Q: What does r2SCAN give for Li1 Si1 Zn1 [P-6m2]?
A: The formation energy is -0.2 eV/atom.